We ran r2SCAN+SOC on a (110) slab of ScHfP2 (I41/amd, No. 141) (slab thickness = 5.5 Å) and found that its specific surface energy is 1.77 J/m².